Computed values

With EAM (force field), we obtain for CoPdNi2 [I4/mmm, tetragonal] (remark: without LO-TO splitting) a highest zone-center phonon of 279 cm-1.

Calculations on CuAl [Pm-3m, cubic] with PBE (remark: without LO-TO splitting) yield a highest zone-center phonon of 241 cm-1.

Calculations on MoPtSi [I4mm, tetragonal] (on the lattice of MoGeSi) with LAK yield a density of states within about 0.2 eV of the Fermi level of 0.773 states/eV per atom and a mean Fermi velocity of 4.205 10⁵ m/s.

With PBEsol, we obtain for RbNbS3 [Amm2, orthorhombic] a bulk modulus of 43 GPa.